Calculated properties

Compound; Space group; Functional; Aggregate shear-wave velocity VS [km s⁻¹]; θD from the mean sound velocity [K]
BaHBrCl; Pm; DFT-PBEsol; 1.571; 177.9
ordered Si0.5Ge0.5; Pnnm, orthorhombic; DFT-r2SCAN; 4.009; 475.4
SrCa3Rh6Mg2; R3m, rhombohedral; PET-OMat-S (machine-learned potential); 2.218; 275.9
Ba3CaSn2Bi2; Fmmm, orthorhombic; DFT-PBEsol; 1.723; 175.8
Ag4Au2TaNbSe4S4; Pmm2, orthorhombic; PET-MAD-S 1.6 (machine-learned potential); 1.532; 166.8
Cu4Sn2S2TeSe3; P1, triclinic; MACE-MPA-0 (machine-learned potential); 1.794; 209.2
Ag2Hg2P2Se5S3; P1, triclinic; PET-OMAD-S+D3(BJ) (machine-learned potential); 1.706; 204.0
ZnGa2S2Te2; C2; DFT-PBEsol; 2.182; 246.4
Ru4AlSn3; Im-3m; PET-OMAD-S (machine-learned potential); 2.921; 389.6
Ta3NbN4O4; Cm, monoclinic; DFT-PBEsol; 3.031; 428.0
InB5P6; R3, rhombohedral; DFT-PBEsol; 5.411; 748.2
Be3Zn3S2Se4; Cm, monoclinic; DFT-PBEsol; 2.946; 369.3
Mo6IrPt; Pm-3, cubic; PET-OMAD-S (machine-learned potential); 2.705; 365.6
B5PAs3Sb; R3m, rhombohedral; DFT-PBEsol; 4.844; 658.0
CaHAs; Pnma, orthorhombic; DFT-PBEsol; 2.716; 340.7
Y2VAsO8; I-4m2, tetragonal; PET-OMat-S (machine-learned potential); 3.412; 476.0